YFBr2 (space group Immm), sheet, 4 layers | rVV10 | energy of cleavage 0.24 J/m2